| Formula | Symmetry | System | Functional | Remark | E_vac − EF [eV] |
|---|---|---|---|---|---|
| monoclinic AuAg₆Zn₂(001) surface | C2/m | 9.5-Å-thick slab | DFT (r2SCAN) | - | 4.29 |
| Fe2Pd3Ni | - | (100) film, about 12 Å thick ({112} on the underlying tetragonal axes) | DFT (r2SCAN) | - | 4.27 |
| CaCu₄Zn₄ | - | (101) film, thickness t ≈ 11 Å (ordered-cell indices) | hybrid DFT (HSE06) | - | 4.06 |
| trigonal IrRhCoCu(11-20) surface | P3m1 | 6.6-Å-thick slab | hybrid DFT (HSE06) | doubtful | 4.39 |
| HfZr2Se3Te3 | Cm | sheet, 1 layer | optB86b-vdW | - | 5.08 |
| tetragonal VCr₈(100) surface | I4/mmm | 4.2-Å-thick slab | DFT (r2SCAN) | doubtful: the cells may be in different spin or electronic states, so their differences needn't come from the stated change | 3.75 |
| Bi2AsS | R-3m | (11-20) surface, 6.0 Å film | DFT-PBEsol | - | 4.46 |
| Sc3Ru2Pt | - | (101) film, about 12 Å thick ({310} on the underlying cubic axes) | hybrid DFT (HSE06) | - | 3.29 |